Relaxed structures from a DFT study of Ni(CO)4 adsorbed on Al/Ni-terminated NiAl(110) precovered with 10.7 H per nm²

They can include metastable forms and reference structures, such as a clean host or a free molecule. Learned potentials proposed many of the starting structures, and made any amorphous part.

A slab (Al32C4H10Ni33O4), relaxed in rev-vdW-DF2 with the first 32 atoms held:
83
Lattice="9.9787 0 0 -3.3262 9.408 0 0 0 27.5" pbc="T T F"
Ni 0 0 6
Al 2.495 0 6
Ni 4.989 0 6
Al 7.484 0 6
Al -0.832 2.352 6
Ni 1.663 2.352 6
Al 4.158 2.352 6
Ni 6.652 2.352 6
Ni -1.663 4.704 6
Al 0.832 4.704 6
Ni 3.326 4.704 6
Al 5.821 4.704 6
Al -2.495 7.056 6
Ni 0 7.056 6
Al 2.495 7.056 6
Ni 4.989 7.056 6
Al 0.832 1.176 8.037
Ni 3.326 1.176 8.037
Al 5.821 1.176 8.037
Ni 8.316 1.176 8.037
Ni 0 3.528 8.037
Al 2.495 3.528 8.037
Ni 4.989 3.528 8.037
Al 7.484 3.528 8.037
Al -0.832 5.88 8.037
Ni 1.663 5.88 8.037
Al 4.158 5.88 8.037
Ni 6.653 5.88 8.037
Ni -1.663 8.232 8.037
Al 0.832 8.232 8.037
Ni 3.326 8.232 8.037
Al 5.821 8.232 8.037
Al 2.473 0 10.036
Al 0.872 4.695 10.035
Al 5.861 4.692 10.032
Ni 0.005 7.047 10.04
Ni 4.994 7.043 10.04
Al -2.488 7.053 10.005
Al 2.501 7.052 10.008
Al 4.135 9.405 10.034
Ni 4.981 0.016 10.087
Ni 9.969 0.018 10.082
Al -0.829 2.349 10.122
Al 4.161 2.347 10.124
Ni -1.632 4.684 10.089
Ni 3.355 4.683 10.088
Ni 1.666 2.347 10.219
Ni 6.653 2.343 10.222
Ni 1.723 5.92 12.047
Ni 6.713 5.917 12.038
Ni -1.712 8.187 12.039
Ni 3.28 8.185 12.041
Al -0.787 5.929 12.063
Al 4.202 5.925 12.065
Al 0.813 8.178 12.056
Al 5.802 8.176 12.051
Ni 3.187 0.963 12.162
Ni 8.174 0.963 12.152
Al 0.692 1.206 12.177
Al 5.68 1.206 12.19
Al 2.645 3.48 12.183
Al 7.634 3.481 12.18
Ni 0.149 3.737 12.156
Ni 5.138 3.734 12.153
H 2.012 0.111 13.048
H 7.016 0.108 13.048
H 1.319 4.579 13.042
H 6.307 4.58 13.038
H -2.244 6.884 13.01
H 2.751 6.882 13.016
H 4.298 0.966 13.336
H 9.288 0.981 13.321
H -0.964 3.75 13.328
H 4.027 3.761 13.325
O 6.067 8.035 15.563
O 2.02 2.763 15.748
O 7.16 2.863 15.766
C 6.141 9.1 15.986
C 1.071 2.216 16.089
C 8.091 2.288 16.109
Ni -0.426 1.37 16.659
C -0.405 1.294 18.469
O -0.393 1.245 19.614

A slab (Al32C4H10Ni33O4), relaxed in rev-vdW-DF2 with the first 32 atoms held:
83
Lattice="9.9787 0 0 -3.3262 9.408 0 0 0 27.5" pbc="T T F"
Ni 0 0 6
Al 2.495 0 6
Ni 4.989 0 6
Al 7.484 0 6
Al -0.832 2.352 6
Ni 1.663 2.352 6
Al 4.158 2.352 6
Ni 6.652 2.352 6
Ni -1.663 4.704 6
Al 0.832 4.704 6
Ni 3.326 4.704 6
Al 5.821 4.704 6
Al -2.495 7.056 6
Ni 0 7.056 6
Al 2.495 7.056 6
Ni 4.989 7.056 6
Al 0.832 1.176 8.037
Ni 3.326 1.176 8.037
Al 5.821 1.176 8.037
Ni 8.316 1.176 8.037
Ni 0 3.528 8.037
Al 2.495 3.528 8.037
Ni 4.989 3.528 8.037
Al 7.484 3.528 8.037
Al -0.832 5.88 8.037
Ni 1.663 5.88 8.037
Al 4.158 5.88 8.037
Ni 6.653 5.88 8.037
Ni -1.663 8.232 8.037
Al 0.832 8.232 8.037
Ni 3.326 8.232 8.037
Al 5.821 8.232 8.037
Al 4.139 2.351 10.035
Al 9.128 2.35 10.034
Al -2.454 7.044 10.033
Al 2.535 7.044 10.035
Ni -3.32 9.396 10.039
Al -0.824 9.404 10.004
Ni 1.669 9.396 10.04
Al 4.165 9.403 10.005
Ni 1.658 2.37 10.086
Ni 6.647 2.368 10.083
Al 0.838 4.699 10.125
Al 5.825 4.699 10.124
Ni 0.031 7.034 10.088
Ni 5.019 7.033 10.09
Ni -1.658 4.697 10.22
Ni 3.33 4.696 10.223
Al 0.818 1.119 12.05
Ni 3.283 1.129 12.034
Ni 8.272 1.127 12.034
Ni -1.6 8.268 12.038
Ni 3.39 8.27 12.043
Al 5.804 1.12 12.051
Al 0.878 8.277 12.065
Al 5.869 8.277 12.06
Ni -0.133 3.313 12.156
Ni 4.854 3.314 12.161
Al 2.36 3.556 12.192
Al 7.349 3.555 12.18
Al -0.68 5.831 12.184
Al 4.31 5.83 12.186
Ni 1.815 6.087 12.161
Ni 6.802 6.086 12.155
H 3.691 2.454 13.047
H 8.678 2.455 13.039
H -2.007 6.932 13.039
H 2.985 6.935 13.044
H -0.578 9.236 13.009
H 4.419 9.235 13.013
H 0.972 3.322 13.335
H 5.973 3.323 13.33
H 0.699 6.11 13.33
H 5.69 6.105 13.33
O 0.748 0.852 15.502
O 5.901 1.043 15.563
O -1.426 5.149 15.745
C -0.164 1.418 15.91
C 6.862 1.544 15.941
C 8.479 4.046 16.049
Ni 8.382 2.31 16.559
C 8.394 2.228 18.369
O 8.405 2.174 19.514

A slab (Al32C4H10Ni33O4), relaxed in rev-vdW-DF2 with the first 32 atoms held:
83
Lattice="9.9787 0 0 -3.3262 9.408 0 0 0 27.5" pbc="T T F"
Ni 0 0 6
Al 2.495 0 6
Ni 4.989 0 6
Al 7.484 0 6
Al -0.832 2.352 6
Ni 1.663 2.352 6
Al 4.158 2.352 6
Ni 6.652 2.352 6
Ni -1.663 4.704 6
Al 0.832 4.704 6
Ni 3.326 4.704 6
Al 5.821 4.704 6
Al -2.495 7.056 6
Ni 0 7.056 6
Al 2.495 7.056 6
Ni 4.989 7.056 6
Al 0.832 1.176 8.037
Ni 3.326 1.176 8.037
Al 5.821 1.176 8.037
Ni 8.316 1.176 8.037
Ni 0 3.528 8.037
Al 2.495 3.528 8.037
Ni 4.989 3.528 8.037
Al 7.484 3.528 8.037
Al -0.832 5.88 8.037
Ni 1.663 5.88 8.037
Al 4.158 5.88 8.037
Ni 6.653 5.88 8.037
Ni -1.663 8.232 8.037
Al 0.832 8.232 8.037
Ni 3.326 8.232 8.037
Al 5.821 8.232 8.037
Al 4.136 2.352 10.037
Al 9.124 2.352 10.034
Al -2.456 7.046 10.032
Al 2.532 7.045 10.034
Ni -3.321 9.4 10.039
Al -0.826 9.406 10.005
Ni 1.667 9.398 10.041
Al 4.163 9.406 10.005
Ni 1.655 2.371 10.084
Ni 6.644 2.37 10.087
Al 0.832 4.701 10.124
Al 5.822 4.699 10.124
Ni 0.026 7.036 10.09
Ni 5.016 7.035 10.087
Ni 3.325 4.696 10.219
Ni 8.315 4.697 10.223
Ni 3.277 1.13 12.037
Ni 8.266 1.132 12.038
Ni -1.607 8.273 12.04
Ni 3.383 8.274 12.037
Al 0.812 1.126 12.053
Al 5.8 1.124 12.055
Ni 6.796 6.089 12.149
Al 0.873 8.28 12.065
Al 5.862 8.28 12.058
Ni -0.141 3.32 12.156
Ni 4.849 3.317 12.164
Al 2.354 3.559 12.19
Al 7.343 3.56 12.192
Al -0.685 5.832 12.184
Al 4.3 5.831 12.178
Ni 1.806 6.088 12.157
H 3.68 2.458 13.047
H 8.676 2.458 13.045
H -2.013 6.936 13.035
H 2.98 6.933 13.032
H -0.587 9.237 13.012
H 4.412 9.236 13.01
H 0.968 3.316 13.328
H 5.96 3.323 13.337
H 0.693 6.12 13.33
H 5.675 6.117 13.318
O 0.758 0.954 15.457
O 3.183 7.931 15.828
C 0.221 0.029 15.873
O 7.452 5.497 15.869
C 6.896 6.469 16.117
C 4.298 7.951 16.092
Ni 6.041 7.999 16.588
C 6.101 8.142 18.392
O 6.137 8.235 19.534

A slab (Al32C4H10Ni33O4), relaxed in rev-vdW-DF2 with the first 32 atoms held:
83
Lattice="9.9787 0 0 -3.3262 9.408 0 0 0 27.5" pbc="T T F"
Ni 0 0 6
Al 2.495 0 6
Ni 4.989 0 6
Al 7.484 0 6
Al -0.832 2.352 6
Ni 1.663 2.352 6
Al 4.158 2.352 6
Ni 6.652 2.352 6
Ni -1.663 4.704 6
Al 0.832 4.704 6
Ni 3.326 4.704 6
Al 5.821 4.704 6
Al -2.495 7.056 6
Ni 0 7.056 6
Al 2.495 7.056 6
Ni 4.989 7.056 6
Al 0.832 1.176 8.037
Ni 3.326 1.176 8.037
Al 5.821 1.176 8.037
Ni 8.316 1.176 8.037
Ni 0 3.528 8.037
Al 2.495 3.528 8.037
Ni 4.989 3.528 8.037
Al 7.484 3.528 8.037
Al -0.832 5.88 8.037
Ni 1.663 5.88 8.037
Al 4.158 5.88 8.037
Ni 6.653 5.88 8.037
Ni -1.663 8.232 8.037
Al 0.832 8.232 8.037
Ni 3.326 8.232 8.037
Al 5.821 8.232 8.037
Al 2.473 0 10.036
Al 0.871 4.695 10.036
Al 5.86 4.692 10.032
Ni 0.005 7.047 10.04
Ni 4.994 7.043 10.04
Al -2.488 7.053 10.005
Al 2.5 7.052 10.007
Al 4.135 9.406 10.033
Ni 4.981 0.016 10.086
Ni 9.97 0.018 10.081
Al -0.83 2.349 10.122
Al 4.16 2.347 10.124
Ni -1.633 4.684 10.089
Ni 3.354 4.683 10.089
Ni 1.666 2.348 10.218
Ni 6.653 2.344 10.221
Ni 1.722 5.92 12.048
Ni 6.712 5.917 12.038
Ni -1.712 8.187 12.04
Ni 3.279 8.185 12.038
Al 5.802 8.177 12.048
Al -0.789 5.929 12.063
Al 4.201 5.925 12.064
Al 0.812 8.178 12.055
Ni 3.188 0.963 12.162
Ni 8.176 0.963 12.153
Al 0.693 1.205 12.176
Al 5.681 1.206 12.188
Al 2.642 3.48 12.185
Al 7.631 3.482 12.18
Ni 0.144 3.736 12.158
Ni 5.134 3.734 12.152
H 2.015 0.111 13.047
H 7.015 0.108 13.046
H 1.315 4.579 13.043
H 6.303 4.581 13.038
H -2.249 6.886 13.011
H 2.752 6.883 13.015
H 4.3 0.964 13.335
H 9.291 0.973 13.322
H -0.97 3.74 13.333
H 4.024 3.757 13.326
O 5.665 7.856 15.535
O 6.72 2.672 15.74
O 1.58 2.555 15.761
C 5.714 8.915 15.978
C 0.626 2.021 16.108
C 7.646 2.096 16.096
Ni 9.1 1.179 16.664
C 9.09 1.099 18.474
O 9.08 1.048 19.619

A slab (Al32C4H10Ni33O4), relaxed in rev-vdW-DF2 with the first 32 atoms held:
83
Lattice="9.9787 0 0 -3.3262 9.408 0 0 0 27.5" pbc="T T F"
Ni 0 0 6
Al 2.495 0 6
Ni 4.989 0 6
Al 7.484 0 6
Al -0.832 2.352 6
Ni 1.663 2.352 6
Al 4.158 2.352 6
Ni 6.652 2.352 6
Ni -1.663 4.704 6
Al 0.832 4.704 6
Ni 3.326 4.704 6
Al 5.821 4.704 6
Al -2.495 7.056 6
Ni 0 7.056 6
Al 2.495 7.056 6
Ni 4.989 7.056 6
Al 0.832 1.176 8.037
Ni 3.326 1.176 8.037
Al 5.821 1.176 8.037
Ni 8.316 1.176 8.037
Ni 0 3.528 8.037
Al 2.495 3.528 8.037
Ni 4.989 3.528 8.037
Al 7.484 3.528 8.037
Al -0.832 5.88 8.037
Ni 1.663 5.88 8.037
Al 4.158 5.88 8.037
Ni 6.653 5.88 8.037
Ni -1.663 8.232 8.037
Al 0.832 8.232 8.037
Ni 3.326 8.232 8.037
Al 5.821 8.232 8.037
Al 9.124 2.35 10.035
Al 4.136 2.352 10.032
Al -2.456 7.044 10.035
Al 2.534 7.048 10.034
Ni -3.322 9.397 10.04
Al -0.827 9.404 10.005
Ni 1.668 9.401 10.04
Al 4.163 9.404 10.008
Ni 1.653 2.368 10.085
Ni 6.644 2.368 10.085
Al 0.836 4.699 10.122
Al 5.825 4.7 10.124
Ni 0.029 7.035 10.087
Ni 5.017 7.035 10.091
Ni -1.661 4.696 10.219
Ni 3.33 4.7 10.221
Ni 3.278 1.133 12.031
Ni 8.268 1.129 12.039
Ni -1.603 8.27 12.045
Ni 3.384 8.272 12.048
Al 0.813 1.12 12.054
Al 5.802 1.123 12.058
Al 0.874 8.282 12.059
Al 5.864 8.278 12.063
Ni -0.136 3.314 12.156
Ni 4.853 3.317 12.152
Al 2.357 3.558 12.183
Al 7.346 3.558 12.188
Al -0.682 5.833 12.174
Al 4.308 5.832 12.185
Ni 1.813 6.089 12.153
Ni 6.801 6.087 12.163
H 3.686 2.46 13.039
H 8.676 2.46 13.042
H -2.001 6.929 13.047
H 2.977 6.931 13.046
H -0.591 9.246 13.006
H 4.408 9.236 13.015
H 0.973 3.319 13.331
H 5.959 3.309 13.327
H 0.696 6.087 13.322
H 5.686 6.102 13.334
O 8.136 4.2 15.744
O 3.003 4.268 15.73
O 0.605 8.42 15.653
C 0.577 7.343 16.048
C -0.908 4.764 16.095
C 2.053 4.798 16.094
Ni 0.563 5.646 16.677
C 0.556 5.673 18.489
O 0.554 5.69 19.635

A slab (Al32C4H10Ni33O4), relaxed in rev-vdW-DF2 with the first 32 atoms held:
83
Lattice="9.9787 0 0 -3.3262 9.408 0 0 0 27.5" pbc="T T F"
Ni 0 0 6
Al 2.495 0 6
Ni 4.989 0 6
Al 7.484 0 6
Al -0.832 2.352 6
Ni 1.663 2.352 6
Al 4.158 2.352 6
Ni 6.652 2.352 6
Ni -1.663 4.704 6
Al 0.832 4.704 6
Ni 3.326 4.704 6
Al 5.821 4.704 6
Al -2.495 7.056 6
Ni 0 7.056 6
Al 2.495 7.056 6
Ni 4.989 7.056 6
Al 0.832 1.176 8.037
Ni 3.326 1.176 8.037
Al 5.821 1.176 8.037
Ni 8.316 1.176 8.037
Ni 0 3.528 8.037
Al 2.495 3.528 8.037
Ni 4.989 3.528 8.037
Al 7.484 3.528 8.037
Al -0.832 5.88 8.037
Ni 1.663 5.88 8.037
Al 4.158 5.88 8.037
Ni 6.653 5.88 8.037
Ni -1.663 8.232 8.037
Al 0.832 8.232 8.037
Ni 3.326 8.232 8.037
Al 5.821 8.232 8.037
Al 4.193 2.337 10.027
Ni 3.308 4.653 10.002
Ni 1.698 9.377 10.004
Al 4.182 9.358 9.995
Ni 0.043 0.01 10.136
Al 2.507 0.054 10.063
Ni 6.736 2.317 10.067
Al -0.807 2.386 10.115
Ni 1.682 2.38 10.052
Al 5.835 4.652 10.069
Al 0.806 4.75 10.123
Al 2.464 7.013 10.054
Ni 4.99 7 10.107
Ni -0.058 7.106 10.093
Al 7.463 7.071 10.08
Ni -1.664 4.754 10.203
Ni 8.284 0.898 12.038
Al 5.858 1.13 12.046
Al 4.095 5.802 12.038
Ni 3.361 8.177 12.009
Al 0.839 8.338 12.043
Ni 3.384 1.292 12.102
Ni 5.014 3.409 12.098
Al 2.427 3.616 12.068
Al 5.892 8.099 12.126
Al 0.702 1.394 12.157
Al 7.559 3.4 12.163
Ni 6.474 5.658 12.215
Al -0.98 6.13 12.175
Ni -1.59 8.573 12.211
Ni 0.007 3.908 12.383
Ni 1.692 6.027 12.358
H 7.181 0.067 12.993
H 3.714 2.708 13
H 4.334 0.48 13.139
H 2.158 7.482 13.073
H 6.059 2.77 13.164
H 0.388 5.369 13.197
H 9.286 1.073 13.27
H 0.979 2.988 13.263
H 2.766 5.214 13.253
H -1.201 3.653 13.426
C 6.239 5.382 13.988
C -1.487 8.971 13.971
Ni 7.366 7.166 14.056
O 2.157 0.129 14.948
O 5.854 4.857 14.963
C 6.078 7.979 15.044
C -1.406 6.415 15.189
O 5.321 8.44 15.771
O -0.704 5.985 15.986

A slab (Al32H10Ni32), relaxed in rev-vdW-DF2 with the first 32 atoms held:
74
Lattice="9.9787 0 0 -3.3262 9.408 0 0 0 27.5" pbc="T T F"
Ni 0 0 6
Al 2.495 0 6
Ni 4.989 0 6
Al 7.484 0 6
Al -0.832 2.352 6
Ni 1.663 2.352 6
Al 4.158 2.352 6
Ni 6.652 2.352 6
Ni -1.663 4.704 6
Al 0.832 4.704 6
Ni 3.326 4.704 6
Al 5.821 4.704 6
Al -2.495 7.056 6
Ni 0 7.056 6
Al 2.495 7.056 6
Ni 4.989 7.056 6
Al 0.832 1.176 8.037
Ni 3.326 1.176 8.037
Al 5.821 1.176 8.037
Ni 8.316 1.176 8.037
Ni 0 3.528 8.037
Al 2.495 3.528 8.037
Ni 4.989 3.528 8.037
Al 7.484 3.528 8.037
Al -0.832 5.88 8.037
Ni 1.663 5.88 8.037
Al 4.158 5.88 8.037
Ni 6.653 5.88 8.037
Ni -1.663 8.232 8.037
Al 0.832 8.232 8.037
Ni 3.326 8.232 8.037
Al 5.821 8.232 8.037
Al 2.479 0.051 10.002
Al 4.169 2.351 10.021
Al 5.828 4.666 10.009
Ni -0.04 7.101 10.025
Al 4.149 9.371 10.033
Ni -0.007 0.037 10.109
Ni 4.974 0.001 10.06
Ni 6.71 2.342 10.134
Al -0.815 2.379 10.133
Ni 1.66 2.374 10.097
Ni -1.65 4.713 10.128
Al 0.828 4.746 10.132
Ni 3.334 4.67 10.057
Al 2.462 7.026 10.075
Ni 4.955 7.022 10.061
Al 7.46 7.071 10.067
Ni 3.324 1.218 12.041
Ni 5.035 3.464 12.041
Ni 6.566 5.748 11.991
Ni -1.62 8.413 11.983
Ni 8.25 0.91 12.112
Al 5.81 1.144 12.088
Al 2.489 3.583 12.101
Al 4.164 5.85 12.096
Al -0.941 6.073 12.111
Al 5.886 8.091 12.119
Ni 3.306 8.19 12.08
Al 0.797 8.278 12.065
Al 0.705 1.309 12.187
Al 7.569 3.464 12.184
Ni 0.056 3.836 12.374
Ni 1.746 5.974 12.356
H 2.174 0.307 12.984
H 3.905 2.547 12.979
H 6.054 4.488 13.001
H 7.132 0.089 13.05
H 2.129 7.438 13.102
H 0.425 5.315 13.161
H 9.301 0.98 13.313
H 1.013 2.933 13.283
H 2.8 5.185 13.281
H -1.154 3.633 13.422
